Computed values

Crystal	Space group	Method	Remark	Formation energy [eV atom⁻¹]
rhombohedral GaAl3As3Sb	R3m, rhombohedral	LDA	-	-0.33
tetragonal MgNiPdAl	I4/mmm, tetragonal	HSE06	-	-0.71
Pt4Mg3In5	P-43m	PBEsol	-	-0.54
hexagonal TaNiGa	P-62m, hexagonal	r2SCAN	-	-0.36
BaPbSe2	R-3m	WC	doubtful: it includes the strain energy of another functional's geometry	-1.27
rhombohedral NaHfS2	R-3m, rhombohedral	PET-MAD-S 1.6 (machine-learned potential)	-	-1.68
orthorhombic Ga4AsSb3	Pmm2, orthorhombic	OFR2	-	-0.22
rhombohedral RbBa2O6At	R-3, rhombohedral	r2SCAN	-	-1.79
trigonal CoNiCuAl2	P3m1, trigonal	LDA	-	-0.28
monoclinic Ti4S3O3	C2, monoclinic	SevenNet-l3i5 (machine-learned potential)	-	-2.08
rhombohedral Ba2Ca3Ge	R-3m, rhombohedral	PET-MAD-S 1.6 (machine-learned potential)	-	-0.13
rhombohedral PbGe2Si7	R3m, rhombohedral	HSE06	doubtful: it includes the strain energy of another functional's geometry	0.15